alpha-cristobalite SiO2 (101) surface carrying 4.9 × 10¹⁴ single silanols/cm², band of the O-H stretch of OH bonded to Hf (the highest in wavenumber of 3 such; one mode per cell) at the reacting site after the step O-HfCl(OH)2* + H2O → O-Hf(OH)3* + HCl (earlier: HfCl4 binds at O-H and loses Cl as HCl, then H2O replaces the grafted group's Cl with OH, releasing HCl (twice)), simulation cell of 1.6 nm²; r2SCAN+rVV10 (remark: not checked against measurements; the product may have lower forms); infrared intensity I_⊥ (per cell, field perpendicular to the surface plane) 100 km/mol